Simulation summary

At the DFT-LDA level, ordered Ta$_{0.5}$Nb$_{0.5}$N in P2/m (at 6 GPa) shows a maximum first-shell Nb–neighbour separation r$_{max}$ of 2.210 Å and a relative change in volume ΔV/V$_0$ of -1.610 %.
At the DFT (PBEsol) level, Fe$_5$ZnO$_8$ in F$\bar{4}$3m (remark: not the ground state) shows a unit cell dimension a of 8.072 Å, a density ρ of 5.969 g cm⁻³, an average nearest-neighbor distance of 1.914 Å, a distance from oxygen to the closest atom in its first coordination shell of 1.902 Å and a maximum first-shell O–neighbour separation r$_{max}$ of 1.938 Å.